DFT results

Within r²SCAN, an In atom (bonded to 5 O at 2.06 to 2.32 Å) in amorphous InGaZnO₄ with a low mass density of 5.53 g cm⁻³ (undefected host, quenched structure no. 1) (remark: such values missed their lab check, which had only other elements; a learned potential made the glass) is found to have a quadrupole coupling constant C_Q of ¹¹⁵In of -300 MHz and a quadrupole asymmetry parameter η of 0.26.